Computed values

| crystal | space group | system | theory | remark | formation energy E_f [eV] |
|---|---|---|---|---|---|
| Ga6InP3As4 | P1, no. 1 | neutral As vacancy defect (Vac_As) (site 1 of 4), 28-site supercell, all Δμ = 0 relative to the elemental phases | optB88-vdW | doubtful: it includes the strain energy of another functional's geometry | 2.80 |
| CuPt8Y3 | Cm, no. 8 | neutral Y antisite on the Pt site (Y_Pt) (site 1 of 4), 36-site supercell, all Δμ = 0 relative to the elemental phases | PBEsol | - | 0.13 |
| Cd5PbS2Se4 | Cm, no. 8 | neutral S vacancy defect (Vac_S) (3-fold site), 36-site supercell, all Δμ = 0 relative to the elemental phases | SG4 | doubtful: it includes the strain energy of another functional's geometry | 2.35 |
| AuMgKSe2 | P2/c, no. 13 | neutral K vacancy defect (Vac_K), 30-site supercell, all Δμ = 0 relative to the elemental phases | r2SCAN | - | 3.44 |